With r2SCAN on HSE06 geometries, we obtain for a nitrogen–lanthanum defect pair (N_O–La_Zr) in monoclinic O2Zr in No. 14 (charge +1, spin 1/2, on the O site with 3 Zr at a mean 2.09 Å, about C1 symmetry, nucleus: Zr with 7 O at 2.06 to 2.33 Å, 3.22 Å from the atom with the most spin) an e²qQ/h (⁹¹Zr) of -49.1 MHz and a net unpaired spin inside the atomic Voronoi polyhedron of 0.007 electrons.